Calculated properties

| crystal | case | functional | remark | work of cleaving inside the MoSi2, leaving its interfacial layer attached [J/m²] |
|---|---|---|---|---|
| coincidence interface of tetragonal MoSi2(110) with two sheets of graphene | supercell with 4:13 surface unit cells, rotation angle 13.9°, in-plane strains in graphene of 2.1% and 1.8% | r²SCAN | not checked against measurements; an idealized interface; its electronic or magnetic state is unsure | 4.21 |
| coincidence interface of tetragonal MoSi2(110) with Ti(0001) | 4:9 coincidence cell, rotation angle 0.1°, Ti strained by 2.8% and 2.5% | PBEsol | not checked against measurements; an idealized interface | 4.13 |
| coincidence interface of tetragonal MoSi2(110) with Ru(0001) | 7:19 coincidence cell, rotation angle 4.2°, Ru strained by 1.6% and 1.3% | r²SCAN | not checked against measurements; an idealized interface | 3.73 |
| coincidence interface of tetragonal MoSi2(110) with Ta-terminated WC-type TaN(0001) | 4:9 lattice match, 0.1° rotation, strains of 2.8% and 2.5% in TaN | RPBE | not checked against measurements; an idealized interface | 3.28 |